Calculated properties

clean Co(0001), surface Co atom (bonded to 2 H and 9 Co; 0.1 Å above the adsorbate-free surface's top heavy atom) beside reacted Si2H6 (split into H4Si2 (on Co) and 2 × H (on Co)), θ = 1.19 nm⁻²
functional: RPBE ΔSCF on r2SCAN+rVV10 geometries
remark: its lab check passed, but had no case like this; other products may be lower; about the mean of a spin-split line
core-level Co 2p3/2 binding-energy shift (relative to the substrate's own line): -0.15 eV

bare CoSi2(111), ending in a Si-Co-Si trilayer, surface Co atom (bonded to 7 Si, and to N of the adsorbate; 1.3 Å below the adsorbate-free surface's top heavy atom) beside intact adsorbed NO, coverage 0.91 per nm²
functional: RPBE ΔSCF on r2SCAN+rVV10 geometries
remark: its lab check passed, but had no case like this
core-level Co 2p3/2 binding-energy shift (relative to the substrate's own line): 0.04 eV